Computed values

Calculations on tetragonal AlAu4Sc2Zn in P4/mmm with r2SCAN meta-GGA yield a net magnetization of 0.0 μB/atom.